crystal & space group & system & functional & remark & result \\
\hline
amorphous Si3N4 with 4.3 NH2 and 4.3 NH per nm² & - & reaction N-H* + AlMe2(OiPr) → N-AlMe(OiPr)* + CH4 (AlMe2(OiPr) = isopropoxodimethylaluminium), 1.16 nm² cell, gas at 10 Pa & transition-state theory on HSE06-D3(BJ)//r²SCAN+rVV10 & r2SCAN+rVV10 missed its lab check on sticking probabilities; its edge-sharing tetrahedra may be unusually reactive; one patch of a glass that a learned potential made; the slab has a lower form; with estimated vibrations & log₁₀ of the net reaction rate per surface site (s⁻¹) at 150 °C, side reactions ignored -2.8; log₁₀ of the net reaction rate per surface site (s⁻¹) at 250 °C, side reactions ignored 0.2; log₁₀ of the net reaction rate per surface site (s⁻¹) at 350 °C, side reactions ignored 2.0; log₁₀ of the net reaction rate per surface site (s⁻¹) at 450 °C, side reactions ignored 1.6 \\
bare (110) face of tungsten & - & reaction Hf(OiPr)4 → C12H27HfO4* + H* (by C-H scission; Hf(OiPr)4 = tetraisopropoxohafnium) at a full inhibitor layer of butanethiol (bound by BuSH → C4H9* + S* + ½ H2; 2.7 per nm²), 1.48 nm² supercell & rev-vdW-DF2//r²SCAN+rVV10 & not checked against measurements; an unconfirmed saddle & transition-state level, with the zero of energy at the separated reactants 0.56 eV; inhibitor-induced shift in transition-state energy (inhibited minus uninhibited surface, each at its best site) 3.33 eV \\
P42/nmc-phase Hf$_{0.5}$Zr$_{0.5}$O$_2$ whose cation sites are 18.8% Eu and whose O sites are 4.69% vacant, the vacancies compensating the dopant & - & unstressed, disorder represented by a single Hf$_{13}$Zr$_{13}$Eu$_6$O$_{61}$ quasirandom cell & r²SCAN+rVV10 & the tetragonal cell is distorted, and is tetragonal only on average; nearer to cubic than to tetragonal & effective coordination of Eu atoms 7.4; average bond length l$_{av}$ of Eu 2.366 angstrom; effective coordination of Hf atoms 6.7; average bond length l$_{av}$ of Hf 2.136 angstrom; effective coordination of Zr atoms 6.7; average bond length l$_{av}$ of Zr 2.157 angstrom \\
the reaction Ta(N(CH3)2)* → Ta(CH3NCH2)* + H* on Al-terminated Al3Ta(110) & - & - & rev-vdW-DF2 & this method missed its lab check; the barrier may be too low, as DFT didn't follow the whole path & activation energy from the adsorbed reactant 0.39 eV \\
a free-standing (010) film of 6 cation layers cut from polar orthorhombic (Pca21) Hf0.5Zr0.5O2 & - & polar axis c, Hf and Zr in alternate planes, in-plane lattice relaxed, with areas as cut, bare & HSE06 on r²SCAN+rVV10 geometries & this method missed its lab check; the k-mesh can miss a band edge & IE from the bulk valence band edge (two-face mean) 8.57 eV \\
diamond cubic silicon & - & Bi-N pair ($\mathrm{Bi_{Si}}$–$\mathrm{N_{i}}$), charge 0, atom: Bi with 4 Si at 2.62 to 2.83 Å, part of the defect & r²SCAN ΔSCF & such values missed their lab check, which had only other elements; one k-point can split like atoms by about 0.3 eV; the frozen core may make Bi's shifts too large & Bi 4f core-level binding energy shift relative to substitutional Bi on the Si site in charge state +1 -0.88 eV; initial-state Bi 4f binding-energy shift with respect to the Bi_Si defect with charge +1 -0.83 eV; Bi 4f XPS shift due to final-state effects (referenced to bismuth substituting for silicon in the +1 charge state) -0.05 eV \\
amorphous InGaZnO$_4$ cooled from the melt at 3 K/ps & - & O atom (bonded to 1 Ga and 2 Zn; 3.01 Å from the defect) at interstitial H (charge -1; as a hydroxyl; nearest metals Zn at 2.5 Å, Ga at 2.7 Å, Ga at 2.8 Å, Zn at 2.8 Å and In at 2.9 Å) & LAK on r²SCAN geometries & such values missed their lab check; a learned potential made the glass; metals trap two of the electrons, and in HSE06 such forms are almost never as stable as charge +1 & C_Q(¹⁷O) 5.08 MHz \\
elementary step Ir(CH$_2$CHCH$_2$)* + O* → Ir(CH$_2$CHCH)* + OH* on Ir(211) & - & - & harmonic transition-state theory on r²SCAN+rVV10//rev-vdW-DF2 & the same calculation in rev-vdW-DF2 missed its lab check on barriers & log10 of the forward rate constant in s⁻¹ at 200 °C, per site at unit coverages -1.4; log10 of the forward rate constant in s⁻¹ at 300 °C, per site at unit coverages 1.0; log10 of the forward rate constant in s⁻¹ at 400 °C, per site at unit coverages 2.8; log10 of the reverse reaction rate per site in s⁻¹ at unit coverages and 300 °C 0.1 \\
MgO & Fm-3m & N on O's site, charge +1, 2 unpaired electrons, no free-carrier scattering, 1e20 defects/cm³ & PBEsol (partly with r²SCAN force constants) + T-matrix and Boltzmann transport & the same calculation in r2SCAN missed its lab check on dopants that give free carriers; leaves out scattering by the defect's spin or reorientation; sensitive to a small gap between the defect's levels & LTC at 300 K with the defect modelled solely by its mass difference ΔM 54.1 W/mK \\
monoclinic hafnium oxide & - & Ru interstitial ($\mathrm{Ru_{i}}$), net magnetization 1 μB (q = +1), 0 μB (q = 0) & HISS & this method missed its lab check & charge-state transition level (+/0) referenced to the VBM 4.71 eV; charge-state transition level (+/0) under the CBM 1.86 eV \\
adsorbate-free Ru (0001) facet & - & surface Ru atom (bonded to 9 Ru, and to 2 C and Ru of the adsorbate; 0.2 Å above the adsorbate-free surface's top heavy atom) beside reacted tricarbonyl(2,3-dimethylbutadiene)ruthenium (split into C8H10O2Ru (on Ru) and CO (on Ru)), surface coverage 0.99 nm⁻² & r²SCAN on r²SCAN+rVV10 geometries & other products may be lower & initial-state Bader charge of Ru (no core hole) 0.10 e; net Bader charge of the core-ionized ruthenium atom, core-hole charge included -0.19 e \\
bare (111) face of copper & - & reaction TaCl5 → TaCl4* + Cl* at a full inhibitor layer of aniline (bound by aniline → C6H6N* + ½ H2; 5.4 per nm²), A = 1.48 nm², P = 10 Pa & transition-state theory on rev-vdW-DF2//r²SCAN+rVV10 & not checked against measurements; a surface atom is drawn up, over an unknown barrier; from a constrained structure, not a true saddle; its electronic state is in doubt; with estimated vibrations & Arrhenius activation energy for reaction from the adsorbed state (400 °C) 2.47 eV; log10[k(400 °C)/s⁻¹] for the adsorbed precursor state reacting -5.7; lg of the reactive collision probability at the surface at 400 °C -20.8 \\
non-crystalline In-Ga oxide of metal composition In:Ga = 1:5 & - & O atom (neighbours Ga at 1.86 Å (which has 3 O), Ga at 1.86 Å (4 O), Ga at 2.18 Å (4 O); 2.16 Å from the defect) at an O vacancy (charge +1; the missing O was bonded to 3 Ga; nearest metals Ga at 1.2 Å, Ga at 1.8 Å, Ga at 3.3 Å, Ga at 3.6 Å and Ga at 3.6 Å) & r²SCAN & not checked against measurements; a learned potential made the glass; this form is never the stable one in HSE06 & one-third of the trace of the ¹⁷O hyperfine tensor -226 MHz; ¹⁷O hyperfine principal value (smallest in magnitude) -209 MHz; intermediate-magnitude principal value of the ¹⁷O hyperfine tensor -209 MHz; ¹⁷O HFC tensor principal value of greatest magnitude -260 MHz \\
an isolated pair of neutral Pt and Hg atoms & - & lowest electronic state found, classical scattering by the repulsive part of the potential, by centre-of-mass energy & scalar-relativistic MP2 & not checked against measurements & transport cross section at 100 eV 5.95 Å²; transport cross section at 300 eV 3.98 Å² \\
amorphous Al$_2$O$_3$ surface bearing 7.2 OH groups per nm² & - & reaction MoF6 → MoF5* + F* at a full inhibitor layer of ethanol (bound by EtOH + OH* → C2H5O* + H2O; 5.4 per nm²), 1.11 nm² supercell & optB88-vdW//r²SCAN+rVV10 & not checked against measurements; one patch of a glass that a learned potential made; the slab has a lower form & transition-state level, with the zero of energy at the separated reactants 0.25 eV; energy barrier with respect to the adsorbed state 0.86 eV; inhibitor-induced shift in transition-state energy (inhibited minus uninhibited surface, each at its best site) 1.88 eV; reaction energy with the products still adsorbed, referenced to the separated reactants -0.16 eV \\
the aqueous cleavage of the In-P bond of In(OH)2(H2O)-PH2 (a cluster model of InP) by water & - & 3 further explicit waters, in pure water, hydrolysis & ωB97M-V/SMD//B3LYP-D4 & this method missed its lab check; includes the metal's uptake of water; the metal may hold too few waters & free energy of the pre-reaction complex with respect to the isolated reactants at 25 °C -0.2 kJ mol⁻¹; Gibbs energy at 25 °C of the hydrogen-transfer transition state TS1 with respect to the infinitely separated reactants 88.5 kJ mol⁻¹; free energy of the intermediate with respect to the isolated reactants at 25 °C (bond unbroken, no new group on the metal center except water) 31.9 kJ mol⁻¹; ΔG$_{PC}$ relative to isolated reactants (T = 25 °C) 31.6 kJ mol⁻¹ \\